Computed values

Task: estimate the r²SCAN result for C replacing N (C(N)) (next to 3 Al and 1 Ga) in monoclinic In2Ga3Al2N7 (space group #8) (1 in every 21 substituted).
Answer: lattice parameter a 10.88 Å, lattice parameter b 3.264 Å, lattice parameter c 9.714 Å, ⟨d⟩ from the doped site to its 4 NNs 2.015 Å and relative variation of the volume per atom 0.789 %